At the ωB97M-V/SMD//B3LYP-D4 level, the breaking of the Ti-O bond in a cluster model of TiO₂, Ti(OH)₃-OTi(OH)₃, on reaction with H₃PO₄ in the aqueous phase (no additional explicit H2O molecules, 1 mol/L etchant, path in which the incoming group first binds to the metal) (remark: this method missed its lab check; includes the metal's uptake of water; the metal may hold too few waters; forms with a further bridge, which can be much lower, were left out) shows an electronic energy ΔE of the product complex referenced to the free reactants of -64.2 kJ/mol.